1T-Gd2CCl2 was studied in r²SCAN+rVV10, where its square root of the mean-square displacement (MSD) of Gd along an axis normal to c at 298 K equals 0.074 angstrom.
Cu2HgSnSe2S2 (C2) was studied in r2SCAN meta-GGA, where its u_rms(S) along a at 298 K equals 0.103 angstrom, its RMS atomic displacement (S, b axis, 298 K) equals 0.108 angstrom and its rms thermal displacement of S atoms parallel to c at 298 K equals 0.109 angstrom.
CdZnTe2 (Cm) was studied in r²SCAN+rVV10, where its u_rms(Cd) along a at 298 K equals 0.150 angstrom, its RMS atomic displacement (Cd, b axis, 298 K) equals 0.153 angstrom, its rms thermal displacement of Cd atoms parallel to c at 298 K equals 0.148 angstrom, its u_rms(Zn) along a at 298 K equals 0.134 angstrom, its RMS atomic displacement (Zn, b axis, 298 K) equals 0.137 angstrom and its rms thermal displacement of Zn atoms parallel to c at 298 K equals 0.140 angstrom.
Cr(SO4)F (C2/c) was studied in r²SCAN+U, where its u_rms(Cr) along a at 298 K equals 0.062 angstrom, its RMS atomic displacement (Cr, b axis, 298 K) equals 0.073 angstrom, its rms thermal displacement of Cr atoms parallel to c at 298 K equals 0.062 angstrom, its u_rms(S) along a at 298 K equals 0.063 angstrom, its RMS atomic displacement (S, b axis, 298 K) equals 0.067 angstrom and its rms thermal displacement of S atoms parallel to c at 298 K equals 0.064 angstrom.
Li2WO4-IV was studied in r2SCAN meta-GGA, where its u_rms(O) along a at 298 K equals 0.095 angstrom, its RMS atomic displacement (O, b axis, 298 K) equals 0.095 angstrom and its rms thermal displacement of O atoms parallel to c at 298 K equals 0.092 angstrom.
Within r²SCAN+rVV10, Sr2BiGaS5 (Cmc21) is found to have a u_rms(Sr) along a at 298 K of 0.088 angstrom, an RMS atomic displacement (Sr, b axis, 298 K) of 0.122 angstrom, an rms thermal displacement of Sr atoms parallel to c at 298 K of 0.109 angstrom, a u_rms(Bi) along a at 298 K of 0.087 angstrom, an RMS atomic displacement (Bi, b axis, 298 K) of 0.098 angstrom and an rms thermal displacement of Bi atoms parallel to c at 298 K of 0.105 angstrom.
LiTlHPO3 (C2) was studied in r²SCAN+rVV10, where its u_rms(Li) along a at 298 K equals 0.151 angstrom, its RMS atomic displacement (Li, b axis, 298 K) equals 0.127 angstrom, its rms thermal displacement of Li atoms parallel to c at 298 K equals 0.127 angstrom, its u_rms(Tl) along a at 298 K equals 0.147 angstrom, its RMS atomic displacement (Tl, b axis, 298 K) equals 0.148 angstrom and its rms thermal displacement of Tl atoms parallel to c at 298 K equals 0.144 angstrom.
V2O3F (Cmcm) was studied in r²SCAN+U, where its u_rms(V) along a at 298 K equals 0.058 angstrom, its RMS atomic displacement (V, b axis, 298 K) equals 0.077 angstrom, its rms thermal displacement of V atoms parallel to c at 298 K equals 0.059 angstrom, its u_rms(O) along a at 298 K equals 0.072 angstrom, its RMS atomic displacement (O, b axis, 298 K) equals 0.092 angstrom and its rms thermal displacement of O atoms parallel to c at 298 K equals 0.073 angstrom.
Within r2SCAN meta-GGA, KLiTiF6 (P312) is found to have an rms thermal displacement of F atoms parallel to c at 298 K of 0.167 angstrom and a square root of the mean-square displacement (MSD) of F along an axis normal to c at 298 K of 0.152 angstrom.
Ag2ZnSiO4 (Pc) was studied in r2SCAN meta-GGA, where its u_rms(Ag) along a at 298 K equals 0.145 angstrom, its RMS atomic displacement (Ag, b axis, 298 K) equals 0.163 angstrom, its rms thermal displacement of Ag atoms parallel to c at 298 K equals 0.141 angstrom, its u_rms(Zn) along a at 298 K equals 0.107 angstrom, its RMS atomic displacement (Zn, b axis, 298 K) equals 0.107 angstrom and its rms thermal displacement of Zn atoms parallel to c at 298 K equals 0.110 angstrom.
ZnMnSeS (R3m) was studied in r2SCAN meta-GGA, where its rms thermal displacement of Zn atoms parallel to c at 298 K equals 0.122 angstrom, its square root of the mean-square displacement (MSD) of Zn along an axis normal to c at 298 K equals 0.116 angstrom, its rms thermal displacement of Mn atoms parallel to c at 298 K equals 0.118 angstrom, its square root of the mean-square displacement (MSD) of Mn along an axis normal to c at 298 K equals 0.118 angstrom, its rms thermal displacement of Se atoms parallel to c at 298 K equals 0.107 angstrom and its square root of the mean-square displacement (MSD) of Se along an axis normal to c at 298 K equals 0.103 angstrom.
Within r2SCAN meta-GGA, Cu2CdGeSe3S (Cm) is found to have a u_rms(Cu) along a at 298 K of 0.136 angstrom, an RMS atomic displacement (Cu, b axis, 298 K) of 0.131 angstrom, an rms thermal displacement of Cu atoms parallel to c at 298 K of 0.136 angstrom, a u_rms(Cd) along a at 298 K of 0.124 angstrom, an RMS atomic displacement (Cd, b axis, 298 K) of 0.124 angstrom and an rms thermal displacement of Cd atoms parallel to c at 298 K of 0.133 angstrom.
Within r²SCAN+rVV10, Cd(OH)Cl (P63mc) is found to have an rms thermal displacement of Cd atoms parallel to c at 298 K of 0.183 angstrom, a square root of the mean-square displacement (MSD) of Cd along an axis normal to c at 298 K of 0.097 angstrom, an rms thermal displacement of O atoms parallel to c at 298 K of 0.110 angstrom, a square root of the mean-square displacement (MSD) of O along an axis normal to c at 298 K of 0.114 angstrom, an rms thermal displacement of H atoms parallel to c at 298 K of 0.128 angstrom and a square root of the mean-square displacement (MSD) of H along an axis normal to c at 298 K of 0.217 angstrom.
SrCrTeO6 (P312) was studied in r2SCAN meta-GGA, where its rms thermal displacement of O atoms parallel to c at 298 K equals 0.093 angstrom and its square root of the mean-square displacement (MSD) of O along an axis normal to c at 298 K equals 0.088 angstrom.
Within r2SCAN meta-GGA, AgZn2GaSe4 (Pm) is found to have a u_rms(Ag) along a at 298 K of 0.155 angstrom, an RMS atomic displacement (Ag, b axis, 298 K) of 0.226 angstrom, an rms thermal displacement of Ag atoms parallel to c at 298 K of 0.178 angstrom, a u_rms(Zn) along a at 298 K of 0.125 angstrom, an RMS atomic displacement (Zn, b axis, 298 K) of 0.124 angstrom and an rms thermal displacement of Zn atoms parallel to c at 298 K of 0.137 angstrom.
Within r2SCAN meta-GGA, BaRhAsO6 (P312) is found to have an rms thermal displacement of O atoms parallel to c at 298 K of 0.094 angstrom and a square root of the mean-square displacement (MSD) of O along an axis normal to c at 298 K of 0.089 angstrom.
Within r2SCAN meta-GGA, Mg2ZnO3 (Cc) is found to have a u_rms(Mg) along a at 298 K of 0.078 angstrom, an RMS atomic displacement (Mg, b axis, 298 K) of 0.077 angstrom, an rms thermal displacement of Mg atoms parallel to c at 298 K of 0.077 angstrom, a u_rms(Zn) along a at 298 K of 0.080 angstrom, an RMS atomic displacement (Zn, b axis, 298 K) of 0.080 angstrom and an rms thermal displacement of Zn atoms parallel to c at 298 K of 0.082 angstrom.
Within r2SCAN meta-GGA, Cu2FeInS4 (I-42m) is found to have an rms thermal displacement of Cu atoms parallel to c at 298 K of 0.128 angstrom, a square root of the mean-square displacement (MSD) of Cu along an axis normal to c at 298 K of 0.121 angstrom, an rms thermal displacement of Fe atoms parallel to c at 298 K of 0.098 angstrom, a square root of the mean-square displacement (MSD) of Fe along an axis normal to c at 298 K of 0.097 angstrom, an rms thermal displacement of In atoms parallel to c at 298 K of 0.107 angstrom and a square root of the mean-square displacement (MSD) of In along an axis normal to c at 298 K of 0.104 angstrom.
MgBeTe2 (Pmn21) was studied in r²SCAN+rVV10, where its u_rms(Te) along a at 298 K equals 0.109 angstrom, its RMS atomic displacement (Te, b axis, 298 K) equals 0.102 angstrom and its rms thermal displacement of Te atoms parallel to c at 298 K equals 0.108 angstrom.
TlBiP2S6 (P21) was studied in r2SCAN meta-GGA, where its u_rms(Tl) along a at 298 K equals 0.188 angstrom, its RMS atomic displacement (Tl, b axis, 298 K) equals 0.195 angstrom, its rms thermal displacement of Tl atoms parallel to c at 298 K equals 0.187 angstrom, its u_rms(Bi) along a at 298 K equals 0.144 angstrom, its RMS atomic displacement (Bi, b axis, 298 K) equals 0.137 angstrom and its rms thermal displacement of Bi atoms parallel to c at 298 K equals 0.153 angstrom.
Within r2SCAN meta-GGA, BaBiAsO6 (P312) is found to have an rms thermal displacement of Ba atoms parallel to c at 298 K of 0.079 angstrom, a square root of the mean-square displacement (MSD) of Ba along an axis normal to c at 298 K of 0.103 angstrom, an rms thermal displacement of Bi atoms parallel to c at 298 K of 0.088 angstrom, a square root of the mean-square displacement (MSD) of Bi along an axis normal to c at 298 K of 0.065 angstrom, an rms thermal displacement of As atoms parallel to c at 298 K of 0.088 angstrom and a square root of the mean-square displacement (MSD) of As along an axis normal to c at 298 K of 0.067 angstrom.
Within r²SCAN+rVV10, Sr2GeSe4 (Ama2) is found to have a u_rms(Sr) along a at 298 K of 0.151 angstrom, an RMS atomic displacement (Sr, b axis, 298 K) of 0.129 angstrom, an rms thermal displacement of Sr atoms parallel to c at 298 K of 0.135 angstrom, a u_rms(Ge) along a at 298 K of 0.101 angstrom, an RMS atomic displacement (Ge, b axis, 298 K) of 0.108 angstrom and an rms thermal displacement of Ge atoms parallel to c at 298 K of 0.099 angstrom.
Within r2SCAN meta-GGA, MnTiVSe4 (Cm) is found to have a u_rms(Mn) along a at 298 K of 0.100 angstrom, an RMS atomic displacement (Mn, b axis, 298 K) of 0.113 angstrom, an rms thermal displacement of Mn atoms parallel to c at 298 K of 0.110 angstrom, a u_rms(Ti) along a at 298 K of 0.088 angstrom, an RMS atomic displacement (Ti, b axis, 298 K) of 0.089 angstrom and an rms thermal displacement of Ti atoms parallel to c at 298 K of 0.085 angstrom.
CaIr(BO3)2 (R-3) was studied in r2SCAN meta-GGA, where its rms thermal displacement of O atoms parallel to c at 298 K equals 0.097 angstrom and its square root of the mean-square displacement (MSD) of O along an axis normal to c at 298 K equals 0.076 angstrom.